Calculated properties

| formula | space group | system | method | remark | result |
|---|---|---|---|---|---|
| bixbyite Y2O3 | - | substitutional Co impurity at the Y site (CoY), Y sublattice position coordinated by 6 O atoms, mean separation 2.28 Å, total spin magnetization 6 μB (charge state +2), 5 μB (charge state +1), metastable state of the +1 defect | DD-r2SCAN | the same atoms are lower as another defect; the spin is unsure; a lower electronic state was found; the host also self-traps holes; from an extrapolated curve; such barriers missed their lab check, and real ones can be far lower | classical capture barrier from the configuration-coordinate curves (hole capture at charge +1) 0.01 eV |
| amorphous Ni50Zr50 with one Ni atom replaced by Si | - | mean value over the sites sampled | PBEsol on r2SCAN geometries | the same calculation in r2SCAN missed its lab check; a learned potential made the glass; only 2 sites gave a value; sites were chosen for an easy hop of the host's atom | activation energy of the vacancy hop relative to Ni's own (barrier difference less binding) 0.26 eV |
| 6-layer WSe2 multilayer stacked AbA BcB CaC AbA CaC BcB from the bottom up | - | anion positions in capital letters, lowest atomic plane first | HSE06 on r2SCAN+rVV10 geometries | not checked against measurements | share of the conduction band minimum on layer 5 from the bottom 9 %; share of the conduction band minimum on layer 6 from the bottom 4 % |
| cubic C | #227 | substitutional Ir impurity (IrC), total spin moment of 1 μB in the 0 charge state and 0 μB in the -1 charge state | DFT-r2SCAN | such values missed their lab check | relaxation energy (charge 0, from the geometry of charge -1) 0.22 eV; Huang Rhys factor (charge 0, from the geometry of charge -1) 8.9; effective phonon energy (charge 0, along the 0/-1 configuration coordinate) 25 meV; relaxation energy (charge -1, from the geometry of charge 0) 0.23 eV; Huang Rhys factor (charge -1, from the geometry of charge 0) 8.6; effective phonon energy (charge -1, along the 0/-1 configuration coordinate) 27 meV |
| the reaction Rh(CH2CHCH2)3* → Rh(CH2CHCH2)2* + CH2CHCH2* on Rh(111) precovered with 7.6 CO per nm² | - | 1.57 nm² cell | optB88-vdW//rev-vdW-DF2 | the same calculation in rev-vdW-DF2 missed its lab check on clean surfaces' barriers; an adsorbed state may be short-lived; the path may rise further; only an estimate, as no saddle converged | activation barrier from the adsorbed reactant 0.34 eV |
| the second transition state in the aqueous cleavage of the Si-C bond of Si(OH)F2-CH3 (a cluster model of a low-k organosilicate) by H3PO4 | - | 3 further explicit waters, etchant at 1 mol/L, associative path; at this point: Si-C breaks and 2 H transfers | B3LYP-D4/C-PCM | - | Si-C distance (bond to the leaving group) 2.024 Å; magnitude of the imaginary frequency 1224 cm-1 |
| amorphous In-Ga-Zn oxide (In:Ga:Zn = 1:2:1) | - | O atom (bonded to 1 In, 2 Ga and 1 Zn; 2.98 Å from the defect) at interstitial H (charge +1; as a hydroxyl; nearest metals Ga at 2.4 Å, Ga at 2.5 Å, Zn at 2.9 Å, In at 3.1 Å and Ga at 3.2 Å) | HSE06 on r2SCAN geometries | such values missed their lab check; a learned potential made the glass; the sign means little, as η is near 1 | quadrupole coupling C_Q of ¹⁷O -1.40 MHz |
| A-La2O3 | - | vacancy–Al defect pair (VO–AlLa), charge +1, spin 1/2, on the O site with 6 La at a mean 2.73 Å, about Cs symmetry, nucleus: La with 7 O at 2.32 to 2.73 Å, 7.43 Å from the atom with the most spin, mean of 2 alike | PBEsol on HSE06 geometries | - | net spin on the atom (in its Voronoi cell) 0.002 electrons |
| surface-hydroxylated α-Al2O3(0001) with bridge-bonded OH at an areal density of 15.3 nm⁻² | - | gain peak (mostly the C-H stretch of CH bonded to two C and Ru) in the infrared difference spectrum (after less before, reacting groups only, field normal to the surface, 20 cm-1 line width) of the step Ru(chd)(CO)3 → Ru(chd)(CO)2* + CO (chd = 1,3-cyclohexadiene), simulation cell of 1.4 nm² | r2SCAN+rVV10 | such values missed their lab check in r2SCAN+rVV10; the product may have lower forms | harmonic wavenumber 3111 cm-1 |
| NbF5 + CH3C(O)OH → Nb(CH3C(O)O)F4 + HF (protonolysis, gas phase) | - | - | transition-state theory with Eckart tunneling on CCSD(T)//ωB97X-D3(BJ) | the same calculation in ωB97M-V missed its lab check on rates; overstated, as the saddle lies below the reactants; its basis overbinds saddles with such heavy atoms, so the barrier is probably too low | log10 of the rate constant in cm³ molecule⁻¹ s⁻¹ (100 °C, high-pressure limit) -13.2; log10 of the rate constant in cm³ molecule⁻¹ s⁻¹ (200 °C, high-pressure limit) -13.6; log10 of the rate constant in cm³ molecule⁻¹ s⁻¹ (300 °C, high-pressure limit) -13.8; log10 of the rate constant in cm³ molecule⁻¹ s⁻¹ (400 °C, high-pressure limit) -13.9 |
| clean InAs(111)B-2×2 | - | reaction Sb(CH3)3(g) → Sb(CH3)2* + CH3* (dissociative adsorption) at two atoms of one trimer (bare As and bare As), 1.92 nm² cell | transition-state theory on rev-vdW-DF2//r2SCAN+rVV10 | r2SCAN+rVV10 missed its lab check on barriers | log10 of the rate of crossing the barrier in s⁻¹ (from the gas at 1 Torr, per free site, 400 °C) -11.5; log10 of the rate of crossing the barrier in s⁻¹ (from the gas at 1 Torr, per free site, 550 °C) -8.6; log10 of the rate of crossing the barrier in s⁻¹ (from the gas at 1 Torr, per free site, 700 °C) -6.6; log10 of the rate constant of crossing the barrier in s⁻¹ (from the adsorbed state, 400 °C) -3.4; log10 of the rate constant of crossing the barrier in s⁻¹ (from the adsorbed state, 550 °C) 0.0; log10 of the rate constant of crossing the barrier in s⁻¹ (from the adsorbed state, 700 °C) 2.3 |
| rhombohedral perovskite LaAlO3 | - | Sb_i migration, path: the lowest for long-range travel, charge +3 | DFT-PBEsol | rough, as the host's stress is far from linear; a rival form or path lies close; an unconfirmed saddle; not checked against measurements | lowest principal value of the saddle's elastic dipole less the ground state's orientation average (positive if it expands the crystal) 0.3 eV; middle principal value of the saddle's elastic dipole less the ground state's orientation average (positive if it expands the crystal) 6.1 eV; highest principal value of the saddle's elastic dipole less the ground state's orientation average (positive if it expands the crystal) 12.9 eV |
| amorphous In-Ga-Zn oxide (In:Ga:Zn = 4:2:3) | - | Zn atom (neighbours O at 1.88, 1.93 and 2.01 Å; nearest metal In at 2.66 Å; 1.86 Å from the defect) at an O vacancy holding one H (charge 0; as H on metal; the missing O was bonded to 2 In and 1 Zn; nearest metals Zn at 1.9 Å, In at 1.9 Å, In at 2.9 Å, In at 2.9 Å and Ga at 3.2 Å) | LAK on r2SCAN geometries | a learned potential made the glass; this form is never the stable one in HSE06 | net s spin on the atom (in its PAW sphere) 0.043 electrons; net p spin on the atom (in its PAW sphere) 0.065 electrons; net d spin on the atom (in its PAW sphere) 0.014 electrons |
| missing arsenic atom near the interface of In0.5Ga0.5As coherently grown on InP(001) | - | d_int = 6.6 Å in In0.5Ga0.5As (interface #1), 1NN shell: 2 Ga, 2 In | DFT-HSE06 | one site in one model; the defect moves or rebonds away from this site | net spin moment (charge state -3) 0.00 μB; shortest distance across the vacancy, Ga-In (charge state -3) 2.66 Å |
| *CFO → *CF + *O over Pt(111) | - | - | harmonic transition-state theory on r2SCAN+rVV10//rev-vdW-DF2 | the same calculation in rev-vdW-DF2 missed its lab check on barriers | log10 of the forward rate constant in s⁻¹ (200 °C) -11.6; log10 of the forward rate constant in s⁻¹ (300 °C) -7.6; log10 of the forward rate constant in s⁻¹ (400 °C) -4.7; log10 of the backward rate constant in s⁻¹ (300 °C, per site at unit coverages) -4.4 |
| m-ZrO2 | - | substitutional Cr impurity at the Zr site (CrZr), charge +2, atom: Zr with 7 O at 1.98 to 2.86 Å, 4.2 Å from the defect | DFT-r2SCAN | metastable, as the same atoms form a lower defect; the ground state's spin is unsure | Bader charge of Zr (ground state) 2.63 e; change in the Bader charge of Zr (from the perfect crystal) -0.03 e |
| TaSi2 | P6222 | free-standing 1.75 nm thick (0001) film, 8 atomic layers, 300 K, current along [11-20] | PBEsol + non-self-consistent spin-orbit coupling on rescaled r2SCAN geometries | not checked against measurements | ballistic conductance per width (Fermi level shifted by -0.2 eV) 9.53 G₀/nm; ballistic conductance per width (Fermi level shifted by -0.1 eV) 10.4 G₀/nm; ballistic conductance per width (Fermi level shifted by +0.1 eV) 9.86 G₀/nm; ballistic conductance per width (Fermi level shifted by +0.2 eV) 9.64 G₀/nm |
| MoF6_ad on the Si termination of tetragonal MoSi2(112) already bearing F adatoms at an areal density of 14.5 nm⁻² | - | A = 1.24 nm² | RPBE//rev-vdW-DF2 | the same calculation in rev-vdW-DF2 missed its lab check on clean surfaces; the surface itself rearranges; the layer rearranges into a lower form than its reference; it may split as it lands; the layer has a lower arrangement that the search missed; may include a further rebuilding of the surface | adsorption energy (negative if bound) 0.33 eV |
| N_O + F near the interface of amorphous HfO2 on amorphous In2O3 | - | 0.6 Å into the a-In2O3 from interface 1 | DFT-HSE06 | one site in one model; one charge is only metastable; the glass itself may hold the carrier; the defect moves or rebonds away from this site; an unsure charge correction; its depth differs with its charge; this method missed its lab check | transition level above valence band of amorphous In2O3 (+4/+3) 2.48 eV; transition level above valence band of amorphous In2O3 (+4/-2) 2.42 eV |
| amorphous SiO2 with 2.1 OSiMe3 and 2.1 OH per nm² | - | O atom (in CO; bonded to C) of reacted CO (turned into C2H3O (with CH3 from the slab, on Si)), coverage 0.69 per nm² | r2SCAN ΔSCF on r2SCAN+rVV10 geometries | its lab check passed, but had no case like this; one small patch, and a learned potential made the glass; the surface is metastable, as it has a lower form; other products may be lower | core-level O 1s binding energy (from the vacuum level of the adsorbate-free surface, calibrated to one measured line) 536.55 eV; core-level O 1s binding-energy shift (relative to the substrate's own line) -1.04 eV; initial-state part of the O 1s shift (relative to the substrate's own line) -0.85 eV; final-state (screening) part of the O 1s shift (relative to the substrate's own line) -0.19 eV |
| amorphous Si3N4 surface carrying 4.3 × 10¹⁴ NH2/cm² and 4.3 × 10¹⁴ NH/cm² | - | band of the Si-N stretch of NH2 bonded to Si (3 modes per cell) at the reacting site before the step N-H* + Hf(NMe2)4 → N-Hf(NMe2)3* + HNMe2, simulation cell of 1.2 nm² | DFT-PBEsol | not checked against measurements; one small patch, and a learned potential made the glass; rough, from few k-points | infrared intensity (per cell, summed over both in-plane directions) 96 km/mol |
| reactant-complex minimum on the gas-phase potential energy surface for the oxidative addition IrCl(CO)2 + CH4 → IrH(CH3)Cl(CO)2 | - | spin singlet | ωB97M-V//ωB97X-D3(BJ) | not checked against measurements | enthalpy at 298 K relative to the separated reactants -37.6 kJ/mol |
| amorphous In-Ga-Zn oxide (In:Ga:Zn = 3:1:1) | - | O atom (bonded to 1 In, 1 Ga and 1 Zn; 3.11 Å from the defect) at an O vacancy holding one H (charge -1; as H on metal; the missing O was bonded to 2 In and 2 Zn; nearest metals Zn at 1.7 Å, Zn at 1.9 Å, In at 2.4 Å, Zn at 2.5 Å and Ga at 3.2 Å) | DFT-r2SCAN | not checked against measurements; a learned potential made the glass; it may ionize in a larger cell; metals trap two of the electrons, and in HSE06 such forms are almost never as stable as charge +1; includes a lasting rearrangement of the glass; without the cell's charged background, about 0.2 eV higher per unit of positive charge; with the core hole its sign may differ | initial-state O 1s binding-energy shift (relative to its element's mean in the defect-free film) 0.00 eV; initial-state O 1s binding-energy shift (relative to the same atom without the defect) 0.20 eV |
| a single Pt adatom at a close-packed step of Ir(100) | - | - | r2SCAN+rVV10 | - | distance to the nearest Ir atom (at the step's foot) 2.60 Å; Bader charge (at the step's foot) -0.17 e; magnitude of its Hirshfeld spin moment (at the step's foot) 0.00 μB |